Computed values

[r²SCAN+rVV10 and r²SCAN] ZnTe (P63mc): maximum squared thickness-shear coupling factor = 0.0 %, maximum e_31,f = 0.04 C m⁻², maximum piezoelectric energy-harvesting figure of merit (FOM) = 0.02 GPa